DFT results

- niobium-doped 2H-MoSe$_2$ (P63/mmc) at a doping level of 5.0×10²⁰ atoms/cm³ (3.12% Mo-site substitution), neutral dopants periodically arranged in the layered bulk, cell fixed to the undoped r2SCAN+rVV10 one, spin-orbit interaction omitted: r2SCAN on r2SCAN+rVV10 geometries (remark: the same calculation in HSE06 missed its lab check) rigid-band optical mass of the undoped host at the same hole density 0.997 m_0, unscreened Drude plasma frequency of the pure host with equivalent rigid-band hole doping 0.835 eV
- gaseous TaCl4(NHtBu)⁻, doublet, anion of: (tert-butylamido)tetrachlorotantalum: ωB97X-D3(BJ) maximum bond angle θ(Cl-Ta-N) 112 °
- H-capped Si(111) (every first-layer Si bearing a single H), ordered monolayer of the alkene C14H12 (Si-H* + R-CH=CH2 → Si-CH2CH2R*, R = biphenyl-4-yl), Γ = 5.21 molecules nm⁻², 2/cell: rev-vdW-DF2 (remark: not checked against measurements) reaction energy per molecule relative to the uncoated surface and gas-phase molecules (negative = favorable) -1.66 eV, ΔE$_{rxn}$ per unit area (vs uncoated surface + gas, negative if exothermic) -8.7 eV/nm²
- clean Si(001)-2×1, reaction SiH3CH3(g) → SiH2CH3* + H* (dissociative adsorption; SiH2CH3 goes to the Ge atom and H to the Si atom) at neighbouring atoms of two dimers in one row (bare Si and bare Ge), 2.36 nm² cell: r2SCAN+rVV10 (remark: not checked against measurements) E$_{ads}$ of the unreacted molecule (negative = bound) -0.57 eV
- interstitial F in amorphous Ga-Zn oxide (Ga:Zn = 1:5), at a site where it rests at charge -1 as a fluoride ion, with F bonded to Zn at 2.03 Å, Zn at 2.05 Å, Fermi level at the conduction band minimum, against ½F2: HISS (remark: a learned potential made the glass; not checked against measurements; one site in one model) formation energy at charge -1 -3.81 eV
- thermal ALD of Rh on Rh(111) from RhCl3, then O2, then CH3OH, doses: 10 Pa for 2 s then 100 Pa for 10 s then 100 Pa for 10 s, with 5 s purges: a mean-field microkinetic model on RPBE//rev-vdW-DF2 (worse than guessing on published processes) (remark: this model missed its lab check; no growth of Rh, with solid RhO2 favoured; that may be false, as this functional puts deposition too far uphill) net areal density of Rh atoms added per cycle at 100 °C 0.00 atoms/nm², net areal density of Rh atoms added per cycle at 200 °C 0.00 atoms/nm², net areal density of Rh atoms added per cycle at 300 °C 0.12 atoms/nm²
- gaseous TaF2(OH), name: difluoro(hydroxo)tantalum: ωB97M-V//ωB97X-D3(BJ) (remark: not checked against measurements) vertical IE 7.68 eV, adiabatic ionization energy 7.58 eV, EA (adiabatic) 0.42 eV
- gas-phase dissociation YCl3(C2H4)⁺ (in loosely held pieces) → YCl3⁺ + C2H4: ωB97M-V//ωB97X-D3(BJ) (remark: not checked against measurements; DFT may falsely share the charge between the ion's pieces) fragmentation energy at 0 K 1.40 eV
- ($\bar{1}$31) twinning interface in monoclinic HfO$_2$: r²SCAN (remark: from thin grains and few k-points, so it can be tenths of an eV off) calculated energy gap E$_g$ 4.69 eV
- RhSi (rhodium silicide) [#62], Si randomly substituted for Rh, 12.0 defects per 100 lattice sites, i.e. 24% of the Rh sublattice: r2SCAN on PBEsol geometries (remark: a cell changed shape, which a film might not allow) approximate percentage of the projected density of states at E$_F$ on Si atoms 27 %, approximate percentage of the projected density of states at E$_F$ on Rh atoms 73 %
- gas-phase reaction RuF5 + NH3 → RuF4(NH2) + HF: ωB97M(2)//PBE0-D3(BJ) (remark: not checked against measurements) reaction enthalpy ΔH$_r$ at T = 298 K -99.0 kJ mol⁻¹
- organosilicate glass (SiCOH) with CH2 as a quarter of its bridges (modelled as Si32C16O48H32), one He atom: rev-vdW-DF2 on r2SCAN+rVV10 geometries (remark: not checked against measurements; the glass is a bond-switching model) activation energy for permeation, from the gas phase to the top of the easiest path through the glass (median of 5 cells) 0.23 eV, 5-cell median of the bottleneck energy on the easiest diffusion path through the glass, relative to the most stable site 0.27 eV
- reaction MoI4(g) + 3/2 Si2H6(g) → MoSi2(s) + SiI4(g) + 9/2 H2(g): ωB97M(2) with measured sublimation enthalpies and rev-vdW-DF2's formation energy of the solid (remark: the same calculation in ωB97M-V missed its lab check) Δ$_r$H(298 K) -4.32 eV
- substitutional Cu at the Co site 0.1 Å below the Co/Si-terminated CoSi(100) surface: r2SCAN+rVV10 on rescaled rev-vdW-DF2 geometries (remark: the same calculation in rev-vdW-DF2 missed its lab check on pure metals; the slab may have a lower magnetic state; the clean slab may be magnetic) incorporation energy of Cu in place of Co with respect to crystalline Cu and ferromagnetic crystalline Co 0.14 eV
- gas-phase reaction ZrBr(OMe)3 → Zr(OMe)3 + Br: PBE0-D3(BJ) (remark: not checked against measurements) bond-breaking enthalpy at 298 K 432.4 kJ mol⁻¹, entropy change of the reaction at 298 K and 1 bar 151 J/(mol K)
- γ-InSe [R3m], interstitial Mo: r2SCAN+rVV10 (remark: this charge state isn't settled) shortest Mo–Se bond length, q = +3 2.69 Å, shortest Mo–Se bond length, q = +2 2.69 Å, shortest Mo–Se bond length, q = +1 2.71 Å, shortest Mo–In bond length, q = -1 2.71 Å
- pristine C54-TiSi$_2$(001), reaction Ru(acac)2(CO)2 → Ru(acac)(CO)2* + acac* (with further changes of bonds; Ru(acac)2(CO)2 = bis(acetylacetonato)dicarbonylruthenium), 1.57 nm² surface unit cell: rev-vdW-DF2//r2SCAN+rVV10 (remark: not checked against measurements; other bonds change too; the slab has a lower form) reaction energy with the products still adsorbed, referenced to the separated reactants -4.16 eV
- a-InGaZnO (In:Ga:Zn = 1:2:1), O atom (bonded to 3 In and 1 Ga; 3.24 Å from the defect) at an O vacancy holding two H (charge 0; as two H on metals; the missing O was bonded to 1 Ga and 3 Zn; nearest metals Zn at 1.7 Å, Zn at 1.9 Å, Zn at 1.9 Å, Ga at 2.4 Å and In at 3.5 Å): r²SCAN (remark: such values missed their lab check; a learned potential made the glass; includes a lasting rearrangement of the glass) NQCC C_Q for ¹⁷O -3.15 MHz, quadrupole asymmetry parameter η 0.67
- amorphous SiO2 with 4.1 OH per nm², reaction O-H* + Ru(EtCp)2 → O-Ru(EtCp)* + EtCpH (Ru(EtCp)2 = bis(ethylcyclopentadienyl)ruthenium) at a full inhibitor layer of (diethylamino)trimethylsilane (bound by SiMe3(NEt2) + H* → SiC3H9* + C4H11N; 2.8 per nm²), less one molecule per cell,, 1.45 nm² cell: r2SCAN+rVV10 (remark: one patch of a glass that a learned potential made; the slab has a lower form) interatomic distance between the reacting hydrogen and carbon atoms at the transition state 1.36 Å, interatomic distance between the reacting ruthenium and oxygen atoms at the transition state 2.21 Å, interatomic distance between the reacting oxygen and hydrogen atoms at the transition state 1.25 Å, d(Ru–C)_TS, shortest of 5 reacting pairs 2.15 Å, reacting Ru-C distance at the transition state, longest of 5 2.93 Å
- gas-phase reaction Al(CH3CH(CH2)CH3)2F → Al(CH3CH(CH2)CH3)F + CH3CH(CH2)CH3: ωB97M-V//PBE0-D3(BJ) (remark: not checked against measurements) reaction enthalpy Δ$_r$H at T = 298 K 338.2 kJ mol⁻¹
- Gd-doped wurtzite GaN with Gd on 8.33% of cation sites, film orientation (0001), biaxial strain -2%, one Ga$_{44}$Gd$_4$N$_{48}$ SQS, switching path: uniform, via layered hexagonal: r2SCAN+rVV10 ferroelectric polarization P$_s$ along c, half of the total reversal 2P_s 136.0 μC/cm², mean displacement of the anion sublattice relative to the cation sublattice 1.343 Å, anion effective charge Z$_{eff}$ averaged over its displacement -2.91 e
- LaCl$_3$ (10$\bar{1}$0), reaction La(CH3)2* + Cl* → La vacancy + LaCl(CH3)2(g) at a top La atom (originally bonded to 8 Cl), surface unit cell of 1.96 nm²: RPBE//r2SCAN+rVV10 (remark: not checked against measurements) ΔE$_{des}$ of the etch product 1.78 eV
- clean Cu(111) surface, reaction HfCp(NMe2)3 → Hf(C5H5)(NMe2)2* + NMe2* (HfCp(NMe2)3 = (cyclopentadienyl)tris(dimethylamido)hafnium) at a full inhibitor layer of diethyl sulfide (bound by Et2S → C4H9S* + ½ H2; 2.7 per nm²), less one molecule per cell,, 1.48 nm² surface unit cell: r2SCAN+rVV10 (remark: not checked against measurements; the inhibitors move aside, over an unknown barrier) reaction energy with the products still adsorbed, referenced to the separated reactants -0.01 eV
- reaction Mo(CH2CHCH2)Cp(CO)2* → MoCp(CO)2* + CH2CHCH2* on Mo(321): r2SCAN+rVV10//rev-vdW-DF2 (remark: the same calculation in rev-vdW-DF2 missed its lab check; the barrier may be far too high, as the path may not begin at the reactant's lowest pose; no saddle was found on the path) E$_a$ along the proposed path (from the adsorbed reactant) 1.00 eV, E$_{max}$ of the proposed path vs. gas-phase reactant -5.36 eV